[r2SCAN+U] RbKCoO3 [Cmcm, orthorhombic]: V/N = 16.9 Å³ per atom
[DFT-r2SCAN] ThB12 [Fm-3m, cubic]: V/N = 8.4 Å³ per atom